Calculated properties

compound & space group & case & functional & remark & result \\
\hline
non-crystalline InGaZnO$_4$ & - & In atom (bonded to 6 O; 3.05 Å from the defect) at interstitial H (charge -1; as a hydroxyl; nearest metals Ga at 2.7 Å, In at 2.8 Å, In at 2.8 Å, Zn at 2.9 Å and In at 2.9 Å) & LAK on r2SCAN geometries & such values missed their lab check, which had only other elements; a learned potential made the glass; it may ionize in a larger cell; metals trap two of the electrons, and in HSE06 such forms are almost never as stable as charge +1; the sign means little, as η is near 1 & quadrupole coupling C_Q of ¹¹⁵In 164 MHz \\
amorphous SiO$_2$ film surface with an areal OH density of 4.1/nm² & - & reaction O-[C8H11O2Si]* + MoO2Cl2 → O-MoOCl2(O[C8H11O2Si])* at a full inhibitor layer of trimethoxy(phenyl)silane (bound by SiPh(OMe)3 + H* → SiC8H11O2* + CH4O; 2.1 per nm²), 1.45 nm² surface unit cell & HSE06-D3(BJ)//r2SCAN+rVV10 & not checked against measurements; one patch of a glass that a learned potential made; the slab has a lower form & transition-state energy (relative to the separated reactants) 0.73 eV; activation barrier (from the adsorbed state) 1.41 eV; reaction energy (from the separated reactants to the adsorbed products) -0.71 eV \\
ruthenium & P6$_3$/mmc, #194 & uniaxial tension along [2-1-10] superimposed on a constant hydrostatic pressure of 8 GPa, other stress components relaxed, stress and strain relative to the hydrostatic state & r2SCAN & - & stiffness of the softest long-wavelength acoustic wave (at 10% tensile strain) 68.2 GPa \\
clean (001) surface of monoclinic HfO$_2$ & - & ordered monolayer of the carboxylic acid C11H5F17O2 (R-COOH → RCOO* + H*, R = 1H,1H,2H,2H-perfluorodecyl, H* on a surface anion), 3.79 molecules/nm², 1 per cell & rev-vdW-DF2 & includes a rearrangement of the surface & number of gauche bonds in the tails 0 per cell; mean number of bonds to the surface 3 per molecule; mean bond length from the molecule's O to the surface's Hf 2.34 Å \\
bare Mo(110) & - & reaction MoO2Cl2 → MoOCl2* + O* at a full inhibitor layer of pivalic acid (bound by tBuCOOH → C5H9O* + O* + ½ H2; 2.6 per nm²), 1.54 nm² cell, gas at 10 Pa & transition-state theory on r2SCAN+rVV10 & not checked against measurements; from a constrained structure, not a true saddle; the inhibitors move aside, over an unknown barrier; the rate leaves out the wait in a deeper state, so may be far too fast; the top may be a constrained point on the way into the layer; with estimated vibrations & log10 of the net rate per site in s⁻¹, ignoring competing reactions (250 °C) -0.2; log10 of the net rate per site in s⁻¹, ignoring competing reactions (400 °C) -0.2; log10 of the net rate per site in s⁻¹, ignoring competing reactions (550 °C) -0.2 \\